DFT results

[DFT-r2SCAN] cerium zirconium nitride CeZr5N8 [No. 31]: bulk modulus B = 197 GPa
[DFT-r2SCAN] La22YThOTe46 [No. 1], (001)-oriented surface (remark: on the OTe11 side of (001), with the saddle 0.76 eV below the gas): r²SCAN barrier height Eb for dissociative chemisorption of gaseous NH3 = 0.00 eV
[DFT-r2SCAN] Co2Ga2GeAs [No. 160]: mass density = 7.65 g/cc, E_hull (compound itself excluded from the hull) = 160 meV per atom, cohesive energy Ec = 3.74 eV atom⁻¹, Fermi-level density of states = 0.64 per eV per atom
[r²SCAN+rVV10] Ni-Pd-Ag-Au compound Ni2Pd4AgAu3 [No. 51]: shear elastic modulus = 48 GPa, tensile modulus = 131 GPa